Crystal  Symmetry  Functional  Volume [Å³ per atom]
Mg2PbSnS4  P2/m  DFT-HSE06  21.6